AuSbAsI in R3m | GGA-PBEsol | mean atomic volume: 26.2 Å3/atom
Re2N3F3 in C2, monoclinic | GGA-PBE (remark: doubtful) | density of electronic states g(E) within roughly 0.2 eV on either side of the Fermi level: 0.125 states/eV per atom
Ru2NiAl3 in Cmmm, -0.75% biaxial strain in the (001) plane | GGA-PBEsol | largest Ru–ligand distance in the first coordination shell: 3.036 angstrom | (001) out-of-plane strain: 0.561 %
NbSSe in P-6m2, hexagonal, -0.75% (0001) biaxial strain | PBE+D3(BJ) (remark: doubtful) | density of electronic states g(E) within roughly 0.4 eV on either side of the Fermi level: 0.689 states/eV per atom
intermetallic MgAl3 in Cmmm, orthorhombic | GGA-PBEsol | density of electronic states g(E) within roughly 0.2 eV on either side of the Fermi level: 0.386 states/eV per atom
zinc nickel bromide Zn3NiBr8, ultrathin sheet | GGA-PBEsol | magnetic moment per atom: 0.17 μB per atom
Ni2GeSi in Pmc2_1, orthorhombic | GGA-PBE | mean atomic volume: 13.0 Å3/atom
cesium potassium cobalt fluoride Cs2KCo2F9 in P6_3/mmc, hexagonal | PBE+U | largest local spin magnetic moment μ_spin: 3.230 Bohr magnetons
La2Se2HI in Pmm2, orthorhombic, +1% (100) biaxial strain | PET-OMat-S (machine-learned potential) | energy difference ΔE with respect to the unstrained lattice: 0.818 meV per atom | mean biaxial stress (tension positive): 0.460 GPa
PbSi3C2Ge2 in P3m1, trigonal, same cell size and shape as SnSi3C2Ge2 | GGA-PBE | density of electronic states g(E) within roughly 0.2 eV on either side of the Fermi level: 0.207 states/eV per atom
sinoite (disilicon dinitride oxide), -3% (001) biaxial strain | PW91 | theoretical energy gap: 5.45 eV
ScPtCdAl in F-43m | PET-OMat-S (machine-learned potential) | elastic stiffness constant C11: 95.02 GPa | elastic stiffness constant C12: 107.4 GPa | elastic stiffness constant C44: 59.11 GPa
WMoZn12 in R-3m, -1.5% biaxial strain in the (0001) plane | GGA-PBE (remark: doubtful) | density of electronic states g(E) within roughly 0.4 eV on either side of the Fermi level: 0.367 states/eV per atom | spin polarisation of the electronic states near the Fermi level: -13.12 %
titanium vanadium carbide TiVC2 in R-3m, rhombohedral, +1% (11-20) biaxial strain | vdW-DF | theoretical energy gap: 0.00 eV
InGa2PSb2 in Imm2, +1.6% uniaxial strain along [100] | GGA-PBEsol | energy difference ΔE with respect to the unstrained lattice: 1.632 meV per atom | uniaxial stress σ (positive in tension): 1.228 GPa
Ge3SSe2 in I4/mmm, tetragonal | PET-OMat-S (machine-learned potential) (remark: without LO-TO splitting) | highest phonon wavenumber at q = 0 (without LO–TO splitting): 165 cm⁻¹